Simulation summary

| compound | space group | theory | result |
|---|---|---|---|
| IrTh₂I₂ | C2/m, No. 12 | r²SCAN+rVV10 | σ_abs/V for a small spherical nanoparticle in water at λ = 400–700 nm 7.9 μm²/μm³; σ_abs/V for a small spherical nanoparticle in water at λ = 700–1350 nm 9.1 μm²/μm³ |
| NbMn₂Ba₃O₉ | C2/m, No. 12 | DFT-HSE06 | calculated band-gap energy 1.75 eV |
| RhV2Se4 | C2/m | DFT-r2SCAN | shear modulus of elasticity 46.5 GPa; Young's modulus 117 GPa; negative ratio of transverse to axial strain 0.25; density 6.60 g/cc; bulk modulus B 79.0 GPa; universal anisotropy 0.29 |
| SnLi₂Se₃ | Cc, No. 9 | r²SCAN+rVV10 shifted to the HSE06 gap | calculated absorption edge offset above Eg 0.07 eV; photon energy hν at the 10 per micron onset of direct absorption 2.98 eV; 589 nm absorption coefficient due to k-conserving transitions 0.00 per μm; photovoltaic efficiency limit of a 0.5 μm film from direct optical transitions 16.2 % |
| CoCaN₃ | C2/m, No. 12 | DFT-r2SCAN | electron density-of-states effective mass 9.1 m0; Nc at 300 K 6.9e+20 cm⁻³; energy difference from the first conduction band to the next with the same spin 0.00 eV; hole effective mass mh* 1.2 m0; valence-band density-of-states effective mass 2.9 m0; VB effective density of states at 300 K 1.3e+20 cm⁻³ |
| Ta₅HfB₄ | P4/m, No. 83 | DFT-r2SCAN | bandgap calculated with spin–orbit coupling (SOC) 0.00 eV |
| BaAsN | P6̄m2, No. 187 | r²SCAN+rVV10 shifted to the HSE06 gap | calculated absorption edge offset above Eg 0.40 eV; photon energy hν at the 10 per micron onset of direct absorption 1.07 eV; 589 nm absorption coefficient due to k-conserving transitions 45 per μm; photovoltaic efficiency limit of a 0.5 μm film from direct optical transitions 7.8 % |
| PuBa₅S₆ | C2/m, No. 12 | r²SCAN+rVV10 | magnitude of the Pu spin magnetic moment with spin-orbit coupling 4.88 μ_B |
| dititanium carbide (Ti₂C) | Pnma, No. 62 | DFT-r2SCAN | average interband contribution to Im(ε) in the 800–2500 nm range 29 |
| C₁₅H₁₂O₂S | P1̄, No. 2 | r²SCAN+rVV10 | electron effective mass at 21° from [11̄0] 3.8 m0; electron effective mass at 10° from [111̄] 7.5 m0; electron effective mass at 28° from [111] 14 m0 |
| Be₂ZnTe₃ | Cc, No. 9 | DFT-r2SCAN | bulk modulus B 56 GPa |
| AlPbNaF₆ | P3̄1c, No. 163 | r²SCAN shifted to the HSE06 gap | n(0) 1.52; electronic dielectric constant 2.30; real part of the complex refractive index at 589 nm 1.53; long-wavelength birefringence 0.001; optical anisotropy Δn (589 nm) 0.000; Abbe's number 52 |